DFT results

We ran PET-OMat-S (machine-learned potential) on the (100) surface of Ga$_3$N$_2$As [No. 119] (5.3 Å thick film) and found that its surface formation energy is 0.86 J/m2.

When MnCoPt3Ni3 [P4mm] is calculated with PBE, the average DOS within approximately ±0.4 eV of the Fermi level is 1.153 states/eV per atom, the spin polarization P close to the Fermi level is -39.60 % and the largest local spin magnetic moment μ$_{spin}$ is 3.526 Bohr magnetons.

We ran PBEsol on the (11$\bar{2}$0) surface of ZrHfCN [No. 160] (4.9 Å thick film) and found that its surface formation energy is 3.51 J/m2.

We ran r²SCAN on a neutral Se vacancy in a sheet of GaSe (64-atom cell, Ga-rich) (remark: doubtful: it includes the strain energy of another functional's geometry) and found that its defect formation energy is 1.92 eV.